Computed values

According to MACE-MPA-0 (machine-learned potential), cubic Ba1 Ca1 O6 P1 Y1 (space group No. 216) has a heat of formation of -2.9 eV/atom. According to r2SCAN, cubic NaMgF3 (sodium magnesium trifluoride) (space group No. 221) has a ρ of 2.948 g/cm^3, a mean nearest-neighbour distance of 2.105 angstrom, a lattice constant a of 3.887 angstrom and a shortest interatomic distance involving Mg of 1.944 angstrom. When it is measured, a = 3.96 Å (cubic perovskite, above 900 C). When NaMgF3 (neighborite, Pnma) is measured, the density is 3.03 g/cm³.